Simulation summary

| Formula | Symmetry | System | Method | Remark | Result |
|---|---|---|---|---|---|
| bare Ge(100), with buckled dimers (p(2×2)) | - | O atom (in O2; bonded to O, and to Ge of the surface; one of 2 alike) of reacted O3 (split into O (on Ge) and O2 (on Ge)), coverage 0.78 per nm² | r²SCAN ΔSCF on r²SCAN+rVV10 geometries | not checked against measurements; other products may be lower; less sure, as electrons probably drifted into a level that the hole pulls down | O 1s binding energy shift relative to O bonded to O in gas-phase O3 -5.65 eV; final-state contribution to the O 1s core-level shift relative to O bonded to O in gas-phase O3 -3.69 eV |
| (010)-oriented monoclinic HfO2 between two (001)-oriented TiN electrodes with O added at an areal density of 7.5 nm⁻² | - | O atom (bonded to 2 Ti at 2.05 to 2.14 Å and 2 Hf at 2.17 to 2.18 Å; 2.1 Å into the monoclinic HfO2(010) from the electrode's outer plane) in a stack | r²SCAN ΔSCF | atoms' shifts narrowly missed their lab check; one small model of the interface; the shift's zero is unsure by a few tenths of an eV | oxygen 1s binding energy minus its average over the monoclinic HfO2(010) region 3 to 5.5 Å away from the metal -0.89 eV |
| bare (0001)-oriented cobalt surface | - | O atom (in Cl2MoO; bonded to Mo, and to 2 Co of the surface) of the adsorbed product of the step MoO2Cl2 → MoOCl2* + O*, surface coverage 1.19 nm⁻² | PBEsol ΔSCF on r²SCAN+rVV10 geometries | not checked against measurements; the product may have lower forms | O 1s XPS chemical shift referenced to O bonded to Mo in the free MoO2Cl2 molecule after addition of the adsorbate-free surface's work function -2.47 eV |
| HfO2-covered Ge(001) | - | O atom (bonded to 1 Ge at 1.73 Å and 2 Hf at 2.11 to 2.37 Å; 1.1 Å into the amorphous HfO2 from the interface) in a stack | HSE06 ΔSCF | atoms' shifts narrowly missed their lab check; one small model of the interface | O 1s BE shift (reference: mean peak position inside the amorphous HfO2 film) 0.13 eV |
| monoclinic HfO2(001) film on an amorphous SiO2 substrate | - | O atom (bonded to 1 Si at 1.71 Å and 2 Hf at 2.10 to 2.12 Å; 2.1 Å from the defect's centre; 0.5 Å into the monoclinic HfO2 from the interface) at an O vacancy (charge +2; 2.6 Å into the monoclinic HfO2 from the interface) in a stack | HSE06 ΔSCF | atoms' shifts narrowly missed their lab check; one small model of the interface | ΔBE of O 1s (reference: mean line inside monoclinic HfO2, defect absent) 1.84 eV |
| low-density a-InGaZnO4 (ρ = 5.53 g/cm³) | - | O atom (neighbours Ga at 2.10 Å (which has 4 O), In at 2.13 Å (5 O), In at 2.13 Å (6 O), In at 2.19 Å (6 O); 3.84 Å from the defect) at interstitial H (charge -1; as H on metal; nearest metals Ga at 1.7 Å, Zn at 1.8 Å, Zn at 2.1 Å, Zn at 3.3 Å and Ga at 3.7 Å) | r²SCAN ΔSCF | not checked against measurements; a learned potential made the glass; usually not the lowest form at this charge; includes a lasting rearrangement of the glass; without the cell's charged background, about 0.2 eV higher per unit of positive charge | core-electron binding energy shift ΔCEBE of O 1s from the O mean in the defect-free film -0.19 eV |
| β-gallia | C2/m, No. 12 | C–H defect pair (C(O)–H(i)), charge -1, on the O site with 3 Ga at 1.84 to 1.94 Å, atom: O with 4 Ga at 1.83 to 2.19 Å, 2.8 Å from the defect | HSE06 ΔSCF on r²SCAN geometries | such values missed their lab check | O 1s XPS chemical shift vs. the equivalent site in the defect-free crystal -0.93 eV; O 1s core-level shift with respect to the site-averaged pristine bulk value -0.83 eV |
| SiO2-covered Si(110) | - | O atom (bonded to 2 Si at 1.64 to 1.67 Å with an angle of 120°; 1.5 Å from the defect's centre; 0.2 Å into the Si from the interface) at a Si vacancy (charge -1; spin moment 1 μB; 1.0 Å into the Si from the interface) in a stack | PBEsol ΔSCF on HSE06 geometries | atoms' shifts narrowly missed their lab check; one small model of the interface; the mean of any spin-split line | ΔBE (O 1s, same atom, with defect minus without) -0.24 eV |
| low quartz (silicon dioxide) | - | As–Hf defect pair (As(Si)–Hf(Si)), charge +1, atom: O with 1 As at 1.67 Å and 1 Hf at 1.99 Å, 1.7 Å from the defect | HSE06 ΔSCF on r²SCAN geometries | such values missed their lab check | O 1s BE shift vs. pristine crystal 1.36 eV |
| clean C54-TiSi2(001) | - | O atom (bonded to C, and to Si and Ti of the surface) of intact adsorbed CF3COOH, surface coverage 0.64 nm⁻² | r²SCAN ΔSCF on r²SCAN+rVV10 geometries | not checked against measurements; the thin slab distorts; the surface is metastable, as it has a lower form | O 1s XPS chemical shift referenced to O bonded to C in the free CF3COOH molecule after addition of the adsorbate-free surface's work function -3.36 eV; O 1s CLS in the initial-state approximation, relative to O bonded to C in gas-phase CF3COOH, after addition of the adsorbate-free slab's work function 0.20 eV; final-state contribution to the O 1s core-level shift relative to O bonded to C in gas-phase CF3COOH, with the work function of the adsorbate-free surface added -3.56 eV |
| HfZrO4 | Pc | Mg on Hf's site next to interstitial H, polar orthorhombic phase, Hf and Zr in alternate (001) planes, charge -1, atom: O with 2 Zr at 2.08 to 2.21 Å, 1 Hf at 2.16 Å and 1 Mg at 2.16 Å, 2.2 Å from the defect | PBEsol ΔSCF on r²SCAN geometries | such values missed their lab check | O 1s XPS chemical shift vs. the equivalent site in the defect-free crystal -0.57 eV; O 1s core-level shift with respect to the site-averaged pristine bulk value -0.34 eV |
| In-Ga-Zn oxide (amorphous, 1:1:2 metal atomic ratio) | - | hydroxyl's O at an O vacancy holding two H (charge +2) | LAK ΔSCF on r²SCAN geometries | a learned potential made the glass; without the cell's charged background, about 0.2 eV higher per unit of positive charge; some sites include a lasting rearrangement of the glass | avg. ΔBE(O 1s) (5 sites, vs. mean O BE of the defect-free film) 1.85 eV; lowest O 1s core-level shift among 5 sites, relative to the mean O 1s binding energy of the defect-free film 1.49 eV; XPS binding-energy shift of O 1s from the oxygen average in the defect-free film (highest value among 5 sites) 2.14 eV |
| non-crystalline Si3N4 functionalized with NH2 at 4.3 groups/nm² and NH at 4.3 groups/nm² | - | O atom (in C4H8O; bonded to C, and to Si of the surface) of reacted butanal (inserted into a surface Si-N bond), surface coverage 0.86 nm⁻² | HSE06 ΔSCF on r²SCAN+rVV10 geometries | not checked against measurements; one small patch, and a learned potential made the glass; the surface is metastable, as it has a lower form; other products may be lower | core-level O 1s binding-energy shift (relative to O bonded to C in gaseous butanal) -2.92 eV |
| (0001) GaN capped with Al2O3 | - | O atom (bonded to 3 Al at 1.79 to 2.17 Å; 5.1 Å from the defect's centre; 4.7 Å into the amorphous Al2O3 from the interface at the N face (000-1) of GaN) at an O vacancy (charge 0; 4.8 Å into the amorphous Al2O3 from the interface at the Ga face (0001) of GaN) in a stack | PBEsol ΔSCF on HSE06 geometries | atoms' shifts narrowly missed their lab check; one small model of the interface; the glass has partly ordered | O 1s core-level shift with respect to the mean binding energy in the interior of a-Al2O3 without the defect -0.86 eV; O 1s initial-state shift with respect to the average binding energy in the interior of the amorphous Al2O3 without the defect -0.53 eV; O 1s CLS, screening part (ref. mean line inside defect-free a-Al2O3) -0.33 eV |
| O(2×2)/Ru(0001) surface with hcp-site O at 1/4 ML coverage | - | O atom (bonded to H and C, and to Ru of the surface; donating an H bond to O) of intact adsorbed tBuOH, surface coverage 0.99 nm⁻² | r²SCAN ΔSCF on r²SCAN+rVV10 geometries | not checked against measurements | core-level O 1s binding-energy shift (relative to O bonded to H and C in gaseous tBuOH, after adding the adsorbate-free surface's work function) -0.52 eV; initial-state part of the O 1s shift (relative to O bonded to H and C in gaseous tBuOH, after adding the adsorbate-free surface's work function) 2.30 eV; final-state (screening) part of the O 1s shift (relative to O bonded to H and C in gaseous tBuOH, after adding the adsorbate-free surface's work function) -2.82 eV |
| In-Ga-Zn oxide (amorphous, 1:4:1 metal atomic ratio) | - | O atom (neighbours Ga at 1.82 Å (which has 5 O), Ga at 2.05 Å (4 O), In at 2.21 Å (4 O); 2.05 Å from the defect) at an O vacancy holding one H (charge -1; as H on metal; the missing O was bonded to 3 Ga; nearest metals Ga at 1.8 Å, Ga at 2.0 Å, Ga at 2.3 Å, In at 2.8 Å and Ga at 2.9 Å) | r²SCAN ΔSCF | not checked against measurements; a learned potential made the glass; metals trap two of the electrons, and in HSE06 such forms are almost never as stable as charge +1; includes a lasting rearrangement of the glass; without the cell's charged background, about 0.2 eV higher per unit of positive charge | core-electron binding energy shift ΔCEBE of O 1s from the O mean in the defect-free film -0.16 eV |
| amorphous In2O3 (a-In2O3) | - | O atom (neighbours In at 2.08 Å (which has 5 O), In at 2.12 Å (6 O), In at 2.14 Å (6 O)), defect-free quenched configuration #2 | r²SCAN ΔSCF | not checked against measurements; a learned potential made the glass | core-electron binding energy shift ΔCEBE of O 1s from the O mean in the defect-free film -0.04 eV |
| amorphous In-Ga-Zn oxide (In:Ga:Zn = 2:1:1) | - | O atom (neighbours Ga at 1.86 Å (which has 5 O), Zn at 1.87 Å (4 O), In at 2.05 Å (5 O); 2.51 Å from the defect) at an O vacancy (charge +2; the missing O was bonded to 2 In and 2 Zn; nearest metals Zn at 2.2 Å, Zn at 2.4 Å, In at 2.5 Å, In at 2.7 Å and Ga at 2.9 Å) | r²SCAN ΔSCF | not checked against measurements; a learned potential made the glass; includes a lasting rearrangement of the glass; without the cell's charged background, about 0.2 eV higher per unit of positive charge | core-electron binding energy shift ΔCEBE of O 1s from the O mean in the defect-free film 0.11 eV |
| amorphous In-Ga-Zn oxide (In:Ga:Zn = 1:3:6) | - | O atom (neighbours Ga at 1.82 Å (which has 4 O), Zn at 1.95 Å (4 O), Zn at 1.99 Å (4 O); 2.77 Å from the defect) at an O vacancy (charge +2; the missing O was bonded to 1 In, 2 Ga and 1 Zn; nearest metals Zn at 2.3 Å, In at 2.6 Å, Ga at 2.8 Å, Ga at 2.9 Å and Ga at 3.1 Å) | r²SCAN ΔSCF | not checked against measurements; a learned potential made the glass; without the cell's charged background, about 0.2 eV higher per unit of positive charge | core-electron binding energy shift ΔCEBE of O 1s from the O mean in the defect-free film 0.15 eV |
| amorphous Al2O3/amorphous SiO2 heterostructure | - | O atom (bonded to 2 Al at 1.69 to 1.70 Å with an angle of 129°; 1.2 Å into the amorphous Al2O3 from the interface) in a stack | r²SCAN ΔSCF on HSE06 geometries | atoms' shifts narrowly missed their lab check; one small model of the interface | O 1s BE shift (reference: mean peak position inside the amorphous Al2O3 film) -1.09 eV |
| In-Ga-Zn oxide (amorphous, 3:1:1 metal atomic ratio) | - | O atom (neighbours Ga at 1.90 Å (which has 4 O), In at 2.22 Å (6 O), In at 2.32 Å (6 O)), defect-free quenched configuration #4 | LAK ΔSCF on r²SCAN geometries | not checked against measurements; a learned potential made the glass | core-electron binding energy shift ΔCEBE of O 1s from the O mean in the defect-free film -0.44 eV |
| amorphous InGaO_x (In/Ga = 1/5) | - | O atom (neighbours Ga at 1.83 Å (which has 4 O), Ga at 2.01 Å (5 O), In at 2.24 Å (5 O); 3.27 Å from the defect) at an O vacancy (charge 0; the missing O was bonded to 2 In and 2 Ga; nearest metals In at 2.0 Å, In at 2.0 Å, Ga at 2.1 Å, Ga at 2.5 Å and Ga at 3.1 Å) | r²SCAN ΔSCF | not checked against measurements; a learned potential made the glass | core-electron binding energy shift ΔCEBE of O 1s from the O mean in the defect-free film -0.61 eV |
| wurtzite ZnO | P63mc | Mo on Zn's site, charge +4, atom: O with 1 Mo at 1.81 Å and 2 Zn at 2.17 Å, 1.8 Å from the defect | r²SCAN ΔSCF | such values missed their lab check; less sure, as charge may have moved towards the hole | O 1s BE shift vs. pristine crystal 2.90 eV; core-hole screening component of the oxygen 1s XPS chemical shift vs. the defect-free crystal -0.46 eV |
| hydroxyl-covered monoclinic HfO2(-111) with OH densities of 2.3 nm⁻² (terminal) and 2.3 nm⁻² (bridging) | - | O atom (bonded to H and C, and to Hf of the surface; donating an H bond to O) of intact adsorbed CF3COOH, surface coverage 0.76 nm⁻² | PBEsol ΔSCF on r²SCAN+rVV10 geometries | not checked against measurements; at best metastable, as a reacted form is lower; a bond of the surface opens | O 1s binding energy shift relative to O bonded to H and C in gas-phase CF3COOH -3.69 eV |